{"compound": "CH₃N(CH₃)CH₂C(CH₃)O* on Si-precovered Ni-terminated δ-Ni₂Si(100) (cell axes ordered b < a < c, 15.3 Si per nm²)", "system": "1.05 nm² cell", "method": "rev-vdW-DF2", "remark": "the surface itself rearranges", "d_min(C–Si), adsorbate C to surface Si [Å]": 1.98, "d_min(O–Si), adsorbate O to surface Si [Å]": 1.69, "d_min(N–Si), adsorbate N to surface Si [Å]": 2.14, "longest C-C bond length in the adsorbate [Å]": 1.55, "C–O bond distance in the adsorbate [Å]": 1.44, "r_max(C–N), adsorbate-internal bonds [Å]": 1.51}
{"compound": "cyclo[CCHCHCHCH] adsorbate on the Si/Ti-terminated (131) surface of C54-phase TiSi₂ (axis setting a < b < c)", "method": "rev-vdW-DF2", "d_min(C–Si), adsorbate C to surface Si [Å]": 1.89, "d_min(C–Ti), adsorbate C to surface Ti [Å]": 2.29, "longest C-C bond length in the adsorbate [Å]": 1.45, "C–H bond distance in the adsorbate [Å]": 1.09}
{"compound": "CH₃CCCHCCHCH on Co/Si-terminated CoSi₂(110)", "method": "rev-vdW-DF2", "d_min(C–Si), adsorbate C to surface Si [Å]": 1.87, "d_min(C–Co), adsorbate C to surface Co [Å]": 1.81, "longest C-C bond length in the adsorbate [Å]": 1.47}
{"compound": "HCN on Si-precovered (3.9 nm⁻²), Si-terminated NbSi₂(101̄2)", "system": "1.53 nm² cell", "method": "rev-vdW-DF2", "remark": "the search may have missed a lower arrangement of the layer", "d_min(C–Si), adsorbate C to surface Si [Å]": 1.93, "d_min(N–Si), adsorbate N to surface Si [Å]": 1.81, "d_min(N–Nb), adsorbate N to surface Nb [Å]": 2.25, "C–H bond distance in the adsorbate [Å]": 1.11, "C–N bond distance in the adsorbate [Å]": 1.51}